Within r²SCAN+rVV10, Ru(0001) under a methylated silica monolayer that faces it with 2 metal-bound oxygens and 2 hydroxyl groups per Si8O12 cell (a model of a low-k dielectric) (remark: not checked against measurements; an idealized interface) is found to have an energy gained as the hydroxylated monolayer bonds to the metal and releases H2 (positive if favorable) of 0.581 J/m².